{"formula": "NaLaZn2O4", "sg": "P2_1/c", "xc": "r2SCAN", "compression modulus [GPa]": 93}
{"formula": "Si2OS3", "sg": "C2", "xc": "r2SCAN+D4", "compression modulus [GPa]": 34}
{"formula": "FeB-type MnB", "sg": "Pnma", "xc": "r2SCAN", "compression modulus [GPa]": 272}
{"formula": "SnSbSe3", "sg": "P2_1/m", "xc": "r2SCAN+rVV10", "compression modulus [GPa]": 32}
{"formula": "PtIrTeSe3", "sg": "P2/m", "xc": "r2SCAN", "compression modulus [GPa]": 71}
{"formula": "ScGeTe", "sg": "P4/nmm", "xc": "r2SCAN+rVV10", "compression modulus [GPa]": 71}
{"formula": "K2Cu3O2Cl", "sg": "R-3m", "xc": "r2SCAN+rVV10", "compression modulus [GPa]": 31}
{"formula": "Cu21OTe16", "sg": "Pm", "xc": "r2SCAN", "compression modulus [GPa]": 48}
{"formula": "LiBSe2", "sg": "P-4m2", "xc": "r2SCAN+rVV10", "compression modulus [GPa]": 64}
{"formula": "MgCd2ZnO4", "sg": "Imma", "xc": "r2SCAN", "compression modulus [GPa]": 161}
{"formula": "Sc3As2S", "sg": "Immm", "xc": "PBEsol", "compression modulus [GPa]": 97}
{"formula": "CoNiBe2", "sg": "P4/mmm", "xc": "r2SCAN", "compression modulus [GPa]": 207}
{"formula": "CaAl2Sb2", "sg": "R-3m", "xc": "r2SCAN+rVV10", "compression modulus [GPa]": 51}
{"formula": "KTa(BO3)2", "sg": "R-3", "xc": "r2SCAN", "compression modulus [GPa]": 59}
{"formula": "TaWO5", "sg": "C2/c", "xc": "r2SCAN+U", "compression modulus [GPa]": 226}
{"formula": "TaW2GeSi5", "sg": "P4/nmm", "xc": "r2SCAN", "compression modulus [GPa]": 212}